Computed values

EuRh2Sb [Cmcm]
functional: PBEsol with Hubbard-I f levels
calculated E_g in the Hubbard-I limit (zero or 4f-level-limited): 0.0 eV

SrPbZr2S6 [Pmc21]
functional: mBJ
calculated minimum direct gap minus fundamental gap with the modified Becke–Johnson potential: 0.09 eV